Computed values

compound  space group  system  functional  result
PtCu6Zn  No. 123  neutral Pt-site vacancy (V_Pt), 32-site supercell  r2SCAN  electronic density of states near the Fermi level (within about 0.4 eV) 0.310 states/eV per atom
LuPtP (11-20) surface  No. 187  6.1 Å thick film  HSE06  calculated energy gap 0.00 eV